Calculated properties

Crystal & Case & Functional & Remark & Result \\
\hline
amorphous Ga2O3 & O atom (bonded to 3 Ga; 2.50 Å from the defect) at an O vacancy (charge +2; the missing O was bonded to 3 Ga; nearest metals Ga at 1.8 Å, Ga at 2.2 Å, Ga at 2.4 Å, Ga at 2.4 Å and Ga at 3.2 Å) & r²SCAN & such values missed their lab check; a learned potential made the glass; includes a lasting rearrangement of the glass & quadrupole coupling C_Q of ¹⁷O 4.56 MHz; field-gradient asymmetry η 0.17 \\
amorphous InGaZnO4 & O atom (bonded to 4 In; 3.51 Å from the defect) at interstitial H (charge -1; as a hydroxyl; nearest metals Ga at 2.2 Å, Zn at 2.4 Å, Ga at 2.4 Å, In at 2.9 Å and Ga at 3.0 Å) & r²SCAN & such values missed their lab check; a learned potential made the glass; metals trap two of the electrons, and in HSE06 such forms are almost never as stable as charge +1; includes a lasting rearrangement of the glass & quadrupole coupling C_Q of ¹⁷O -1.87 MHz; field-gradient asymmetry η 0.60 \\
amorphous In-Ga-Zn-O (In:Ga:Zn = 2:1:1) & O atom (bonded to 1 In, 1 Ga and 2 Zn; 2.91 Å from the defect) at an O vacancy (charge 0; the missing O was bonded to 1 Ga and 2 Zn; nearest metals Ga at 1.6 Å, Zn at 1.6 Å, Zn at 2.8 Å, Zn at 3.0 Å and Zn at 3.3 Å) & HSE06 on r²SCAN geometries & such values missed their lab check; a learned potential made the glass & quadrupole coupling C_Q of ¹⁷O 1.91 MHz \\
amorphous In-Ga-Zn-O (In:Ga:Zn = 1:2:1) & O atom (bonded to 3 In and 1 Zn at 2.05 to 2.26 Å), defect-free, quenched sample 3 & r²SCAN with semicore states & such values missed their lab check; a learned potential made the glass & quadrupole coupling C_Q of ¹⁷O -2.68 MHz \\
amorphous In-Ga-Zn-O (In:Ga:Zn = 5:1:3) & O atom (bonded to 3 In; 3.24 Å from the defect) at an O vacancy (charge +2; the missing O was bonded to 3 In and 1 Zn; nearest metals In at 2.3 Å, In at 2.7 Å, Zn at 2.7 Å, In at 2.8 Å and In at 3.4 Å) & r²SCAN & such values missed their lab check; a learned potential made the glass; includes a lasting rearrangement of the glass & quadrupole coupling C_Q of ¹⁷O 4.51 MHz; field-gradient asymmetry η 0.76 \\
amorphous In-Ga-Zn-O (In:Ga:Zn = 1:1:2) & O atom (bonded to 2 In and 2 Zn; 2.90 Å from the defect) at an O vacancy (charge 0; the missing O was bonded to 1 In, 1 Ga and 2 Zn; nearest metals Ga at 1.7 Å, Zn at 1.7 Å, In at 1.8 Å, Zn at 2.3 Å and In at 3.4 Å) & LAK on r²SCAN geometries & such values missed their lab check; a learned potential made the glass & quadrupole coupling C_Q of ¹⁷O -2.16 MHz \\
amorphous In-Ga-Zn oxide (In:Ga:Zn = 4:2:3) & O atom (bonded to 2 In and 1 Ga at 1.82 to 2.13 Å), defect-free, quenched sample 1 & HSE06 on r²SCAN geometries & such values missed their lab check; a learned potential made the glass & quadrupole coupling C_Q of ¹⁷O 5.16 MHz \\
amorphous In-Zn-O with In:Zn = 1:3 & O atom (bonded to 2 In and 2 Zn; 3.87 Å from the defect) at interstitial H (charge +1; as a hydroxyl; nearest metals Zn at 2.3 Å, Zn at 2.3 Å, Zn at 2.5 Å, Zn at 2.5 Å and In at 2.6 Å) & HSE06 on r²SCAN geometries & such values missed their lab check; a learned potential made the glass & quadrupole coupling C_Q of ¹⁷O 2.59 MHz \\